crystal & space group & system & functional & remark & isotropic hf interaction constant a of ⁶⁹Ga [MHz] & anisotropic part (A∥ − a_iso)/2 of the ⁶⁹Ga hyperfine interaction [MHz] \\
\hline
GaN & - & Vac_N-Vac_Ga complex, charge +2, spin 1, about Cs symmetry, nucleus: Ga with 4 N at 1.92 to 1.95 Å, 1.92 Å from the atom with the most spin, mean of 2 alike & r2SCAN on HSE06 geometries & the isotropic part lacks core polarization; in a test radical the isotropic part was over 25% off the all-electron value & -53.7 & -0.45 \\
monoclinic Ga2O3 & - & Vac_Ga defect, charge +1, spin 1, on the Ga site with 4 O at a mean 1.84 Å, about C1 symmetry, nucleus: Ga with 6 O at 1.91 to 2.08 Å, 1.99 Å from the atom with the most spin & PBEsol on HSE06 geometries & a lower, rearranged state exists; the state is in doubt; the isotropic part lacks core polarization & -43.6 & -0.27 \\
InGaZnO4 & P2/m & Si on Ga's site next to a vacancy of In, Ga and Zn ordered in rows, charge -1, spin 1/2, on the In site with 6 O at a mean 2.19 Å, about C1 symmetry, nucleus: Ga with 5 O at 1.87 to 2.15 Å, 4.79 Å from the atom with the most spin & r2SCAN on HSE06 geometries & the isotropic part lacks core polarization; in a test radical the isotropic part was over 25% off the all-electron value & -8.67 & 0.32 \\